Formula, Case, Theory, Remark, Isotropic ⁶⁷Zn hyperfine coupling [MHz], Principal ⁶⁷Zn hyperfine value (smallest in size) [MHz], Principal ⁶⁷Zn hyperfine value (middle in size) [MHz], Principal ⁶⁷Zn hyperfine value (largest in size) [MHz]
amorphous Ga-Zn-O with Ga:Zn = 1:1, "Zn atom (neighbours O at 1.92, 2.02 and 2.19 Å; nearest metal Zn at 2.78 Å; 2.73 Å from the defect) with the most spin in its sphere at an O vacancy holding one H (charge 0; as H on metal; the missing O was bonded to 1 Ga and 3 Zn; nearest metals Zn at 1.7 Å, Zn at 2.0 Å, Ga at 2.2 Å, Zn at 2.7 Å and Zn at 3.0 Å)", HSE06 on r2SCAN geometries, not checked against measurements; a learned potential made the glass; it may ionize in a larger cell; the isotropic part lacks core polarization; this form is never the stable one in HSE06, 407, 396, 399, 427
amorphous Ga-Zn-O with Ga:Zn = 5:1, "Zn atom (neighbours O at 1.90, 1.91 and 1.94 Å; nearest metal Ga at 3.04 Å; 4.52 Å from the defect) at an O vacancy with one H 2.9 Å away (charge 0; as H on metal; the missing O was bonded to 3 Ga; the metals nearest to the vacant site are Ga at 1.7 Å, Ga at 1.8 Å, Ga at 2.2 Å, Ga at 3.4 Å and Ga at 3.4 Å)", LAK on r2SCAN geometries, not checked against measurements; a learned potential made the glass; the isotropic part lacks core polarization; this form is never the stable one in HSE06, 13.3, 12.1, 13.2, 14.8
amorphous Ga-Zn-O with Ga:Zn = 1:2, "Zn atom (neighbours O at 1.95, 1.97, 1.97, 2.12 and 2.37 Å; nearest metal Zn at 2.69 Å; 4.79 Å from the defect) at an O vacancy holding one H (charge 0; as H on metal; the missing O was bonded to 1 Ga and 2 Zn; nearest metals Zn at 1.2 Å, Ga at 1.7 Å, Zn at 2.5 Å, Zn at 3.3 Å and Ga at 3.4 Å)", r2SCAN, not checked against measurements; a learned potential made the glass; it may ionize in a larger cell; the isotropic part lacks core polarization; this form is never the stable one in HSE06, 18.9, 17.8, 18.1, 20.8
amorphous Ga-Zn oxide (Ga:Zn = 1:5), "Zn atom (neighbours O at 1.94, 1.95 and 1.96 Å; nearest metal Zn at 2.51 Å; 2.25 Å from the defect) with the most spin in its sphere at an O vacancy holding one H (charge 0; as H on metal; the missing O was bonded to 5 Zn; nearest metals Zn at 2.0 Å, Zn at 2.2 Å, Zn at 2.2 Å, Zn at 2.4 Å and Zn at 2.5 Å)", LAK on r2SCAN geometries, not checked against measurements; a learned potential made the glass; it may ionize in a larger cell; the isotropic part lacks core polarization; this form is never the stable one in HSE06, 334, 321, 324, 357
amorphous In-Ga-Zn-O (In:Ga:Zn = 2:1:2), "Zn atom (neighbours O at 1.92, 1.95 and 2.00 Å; H at 1.64 Å; nearest metal Zn at 2.73 Å; 1.64 Å from the defect) at an O vacancy holding one H (charge 0; as H on metal; the missing O was bonded to 1 In and 3 Zn; nearest metals Zn at 1.8 Å, Zn at 2.3 Å, Zn at 2.3 Å, In at 3.1 Å and Zn at 3.6 Å)", HSE06 on r2SCAN geometries, not checked against measurements; a learned potential made the glass; the isotropic part lacks core polarization; this form is never the stable one in HSE06, 21.3, 19.4, 20.4, 24.1
amorphous In-Ga-Zn oxide (In:Ga:Zn = 1:1:4), "Zn atom (neighbours O at 1.91, 2.03 and 2.04 Å; H at 1.73 Å; nearest metal In at 3.13 Å; 1.58 Å from the defect) at an O vacancy holding one H (charge 0; as H on metal; the missing O was bonded to 1 In and 2 Zn; nearest metals Zn at 1.6 Å, In at 2.1 Å, In at 2.5 Å, Ga at 3.0 Å and Zn at 3.0 Å)", LAK on r2SCAN geometries, not checked against measurements; a learned potential made the glass; the isotropic part lacks core polarization; this form is never the stable one in HSE06, -10.6, -8.3, -10.5, -12.9
amorphous Ga-Zn-O with Ga:Zn = 2:1, "Zn atom (neighbours O at 1.92, 2.07, 2.08 and 2.11 Å; nearest metal Zn at 2.86 Å; 4.23 Å from the defect) at an O vacancy holding one H (charge 0; as H on metal; the missing O was bonded to 2 Ga and 1 Zn; nearest metals Zn at 1.7 Å, Ga at 2.1 Å, Ga at 2.5 Å, Ga at 3.0 Å and Ga at 3.2 Å)", HSE06 on r2SCAN geometries, not checked against measurements; a learned potential made the glass; it may ionize in a larger cell; the isotropic part lacks core polarization; this form is never the stable one in HSE06, 4.2, 4.1, 4.1, 4.3
non-crystalline InGaZnO4 formed by cooling at 270 kelvin per picosecond, "Zn atom (neighbours O at 1.93, 1.94 and 2.01 Å; nearest metal Ga at 2.71 Å; 2.25 Å from the defect) at an O vacancy holding one H (charge 0; as H on metal; the missing O was bonded to 1 In, 1 Ga and 1 Zn; nearest metals Ga at 1.3 Å, Zn at 2.2 Å, In at 2.3 Å, In at 3.1 Å and Ga at 3.5 Å)", r2SCAN, not checked against measurements; a learned potential made the glass; it may ionize in a larger cell; the isotropic part lacks core polarization; this form is never the stable one in HSE06, 117, 107, 111, 134
amorphous In-Ga-Zn-O (In:Ga:Zn = 2:3:1), "Zn atom (neighbours O at 1.87, 1.93 and 1.99 Å; nearest metal Ga at 3.06 Å; 2.1 Å from the defect) at an O vacancy with one H 3.0 Å away (charge 0; as H on metal; the missing O was bonded to 2 Ga and 1 Zn; the metals nearest to the vacant site are Zn at 2.1 Å, In at 2.1 Å, In at 2.5 Å, Ga at 3.2 Å and Ga at 3.6 Å)", r2SCAN, not checked against measurements; a learned potential made the glass; the isotropic part lacks core polarization; this form is never the stable one in HSE06, 26.3, 20.9, 24.7, 33.3